Cu4P3S4 (P-1)
functional: PET-OMAD-S (machine-learned potential)
ΔHf: -0.24 eV per atom

CoNi (C2/m)
functional: PET-OMat-S (machine-learned potential)
ΔHf: 0.01 eV per atom

SnCsI2Br (Pmmm), started as P21/m
functional: DFT-PBEsol
ΔHf: -1.18 eV per atom

Cd5S2SeTe2 (I4mm)
functional: DFT (LDA)
ΔHf: -0.39 eV per atom